DFT results

compound, system, theory, remark, initial-state oxygen 1s core-electron binding energy minus its mean value in the film without defects [eV], initial-state oxygen 1s core-electron binding energy minus that of the same atom without the defect [eV]
amorphous In-Ga-Zn oxide (In:Ga:Zn = 2:3:1), "O atom (bonded to 2 Ga and 1 Zn; 3.69 Å from the defect) at an O vacancy holding one H (charge -1; as H on metal; the missing O was bonded to 1 In, 2 Ga and 1 Zn; nearest metals Ga at 1.6 Å, Ga at 1.8 Å, Zn at 2.5 Å, In at 2.8 Å and Ga at 3.3 Å)", r2SCAN, "not checked against measurements; a learned potential made the glass; metals trap two of the electrons, and in HSE06 such forms are almost never as stable as charge +1; without the cell's charged background, about 0.2 eV higher per unit of positive charge; with the core hole its sign may differ", -0.06, -0.16
amorphous ternary oxide containing gallium and zinc in a mole ratio of 1 to 2, "O atom (bonded to 1 Ga and 2 Zn; to 1 Ga and 3 Zn without the defect; 3.39 Å from the defect) at an O vacancy with one H 3.9 Å away (charge -1; as H on metal; the missing O was bonded to 1 Ga and 3 Zn; the metals nearest to the vacant site are Zn at 1.5 Å, Zn at 1.6 Å, Zn at 1.8 Å, Zn at 2.0 Å and Zn at 3.3 Å)", r2SCAN, "not checked against measurements; a learned potential made the glass; metals trap two of the electrons, and in HSE06 such forms are almost never as stable as charge +1; without the cell's charged background, about 0.2 eV higher per unit of positive charge; with the core hole its sign may differ", -0.33, -0.56
amorphous ternary oxide containing gallium and zinc in a mole ratio of 1 to 1, "O atom (bonded to 1 Ga and 3 Zn; 3.26 Å from the defect) at an O vacancy with one H 2.4 Å away (charge -1; as H on metal; the missing O was bonded to 1 Ga and 2 Zn; the metals nearest to the vacant site are Ga at 1.4 Å, Zn at 1.6 Å, Zn at 1.7 Å, Ga at 3.3 Å and Ga at 3.4 Å)", r2SCAN, "not checked against measurements; a learned potential made the glass; metals trap two of the electrons; without the cell's charged background, about 0.2 eV higher per unit of positive charge; with the core hole its sign may differ", 0.40, -0.07
amorphous In-Ga-Zn oxide (In:Ga:Zn = 1:4:1), "O atom (bonded to 3 Ga and 1 Zn; 3.47 Å from the defect) at interstitial H (charge -1; as a hydroxyl; nearest metals Ga at 2.4 Å, In at 2.4 Å, Ga at 2.5 Å, Zn at 2.6 Å and Ga at 2.7 Å)", r2SCAN, "not checked against measurements; a learned potential made the glass; metals trap two of the electrons, and in HSE06 such forms are almost never as stable as charge +1; without the cell's charged background, about 0.2 eV higher per unit of positive charge; with the core hole its sign may differ", 0.01, -0.65
amorphous ternary oxide containing indium and gallium in a mole ratio of 1 to 1, "O atom (neighbours In at 2.04 Å (which has 5 O), In at 2.06 Å (6 O), In at 2.10 Å (5 O); 2.69 Å from the defect) at an O vacancy (charge 0; the missing O was bonded to 3 In and 1 Ga; nearest metals In at 1.7 Å, Ga at 1.8 Å, In at 2.2 Å, In at 2.6 Å and Ga at 3.0 Å)", r2SCAN, not checked against measurements; a learned potential made the glass; with the core hole its sign may differ, -0.39, 0.33
amorphous Ga-Zn oxide (Ga:Zn = 2:1), "O atom (bonded to 2 Ga and 2 Zn; 3.15 Å from the defect) at an O vacancy (charge +2; the missing O was bonded to 2 Ga and 1 Zn; nearest metals Zn at 2.2 Å, Ga at 2.9 Å, Ga at 3.4 Å, Ga at 3.4 Å and Zn at 3.4 Å)", r2SCAN, "not checked against measurements; a learned potential made the glass; includes a lasting rearrangement of the glass; without the cell's charged background, about 0.2 eV higher per unit of positive charge; with the core hole its sign may differ", 0.54, -0.18
amorphous oxide with a metal composition of In:Ga:Zn = 1:2:1, "O atom (bonded to 1 In and 2 Ga; 3.77 Å from the defect) at an O vacancy (charge +2; the missing O was bonded to 1 In and 2 Ga; nearest metals Ga at 2.0 Å, In at 2.4 Å, Ga at 3.0 Å, Ga at 3.1 Å and Ga at 3.2 Å)", r2SCAN, "not checked against measurements; a learned potential made the glass; without the cell's charged background, about 0.2 eV higher per unit of positive charge; with the core hole its sign may differ", -0.32, -0.16
amorphous oxide with a metal composition of In:Ga:Zn = 5:1:3, "O atom (bonded to 2 In and 2 Zn; 3.79 Å from the defect) at an O vacancy holding two H (charge 0; as two H on metals; the missing O was bonded to 2 In and 2 Zn; nearest metals In at 2.1 Å, Zn at 2.3 Å, In at 2.4 Å, Zn at 2.6 Å and Zn at 3.7 Å)", r2SCAN, not checked against measurements; a learned potential made the glass; with the core hole its sign may differ, -0.30, -0.02